Computed values

Formula  Space group  Case  Functional  Volume [Å³ per atom]
BiAlO3  P4mm, no. 99  under 5 GPa pressure  PET-MAD-S 1.6 (machine-learned potential)  10.7
Y2Si  Cmcm  -  DFT (r2SCAN)  26.1